Calculated properties

F-43m InP with [N_P] = 1.2×10²¹ cm⁻³ (6.25% of P sites) (periodic array of neutral dopants, at the undoped r2SCAN+rVV10 lattice, no spin-orbit coupling) was studied in DFT-r2SCAN (remark: not checked against measurements), where its dopant scattering strength for electrons 0.81 eV from the band edge at scattering vector 1.07 Å⁻¹, as rms matrix element times cell volume equals 130 eV Å³.
Ce_Sn-doped Zn<sub>2</sub>SnO<sub>4</sub> (P<sub>4122</sub>) at 12.5% site fraction, 1.5×10²¹ Ce/cm³ (periodic array of neutral dopants, at the undoped r2SCAN lattice, no spin-orbit coupling) was studied in LAK on r2SCAN geometries (remark: not checked against measurements), where its dopant scattering strength for electrons 1.69 eV from the band edge at scattering vector 0.81 Å⁻¹, as rms matrix element times cell volume equals 35 eV Å³.